Simulation summary

- cubic Mg₃CdTe₄ (P4̄3m), Pd on the Cd site (PdCd), atomically ordered alloy: DD-RSH-CAM minimum Pd–Te interatomic distance in charge state +1 2.67 Å, off-center distance of the Pd dopant, charge state +1 0.02 Å, minimum Pd–Te interatomic distance in charge state -1 2.75 Å, off-center distance of the Pd dopant, charge state -1 0.01 Å, minimum Pd–Te interatomic distance in charge state -2 2.70 Å, off-center distance of the Pd dopant, charge state -2 0.02 Å